compound & space group & system & method & calculated energy gap [eV] \\
\hline
GaAlBAs2P & P1 & P1 order with 56% unlike pairs & DFT-HSE06 & 1.30 \\